- Sr2CaMoO6 (space group Fm-3m), p-type carriers: r2SCAN + spin-orbit coupling maximum S²σ/τ at 300 K 32 ×10¹⁰ W/(m K² s), maximum S²σ/τ at 600 K 58 ×10¹⁰ W/(m K² s), maximum S²σ/τ at 900 K 69 ×10¹⁰ W/(m K² s)
- Ag5InF8 (space group C2/m), n-type conduction: HSE06 + spin-orbit coupling maximum S²σ/τ at 300 K 2.9 ×10¹⁰ W/(m K² s), maximum S²σ/τ at 600 K 8.3 ×10¹⁰ W/(m K² s), maximum S²σ/τ at 900 K 15 ×10¹⁰ W/(m K² s)
- PON (space group Cc), p-type carriers: HSE06 + spin-orbit coupling maximum S²σ/τ at 300 K 11 ×10¹⁰ W/(m K² s), maximum S²σ/τ at 600 K 32 ×10¹⁰ W/(m K² s), maximum S²σ/τ at 900 K 49 ×10¹⁰ W/(m K² s)
- BiInTa2O8 (space group P-1), p-type carriers: r2SCAN + spin-orbit coupling (remark: The holes are so heavy that they may hop rather than move in bands, which the calculation assumes) maximum S²σ/τ at 300 K 9.0 ×10¹⁰ W/(m K² s), maximum S²σ/τ at 600 K 10 ×10¹⁰ W/(m K² s), maximum S²σ/τ at 900 K 10 ×10¹⁰ W/(m K² s)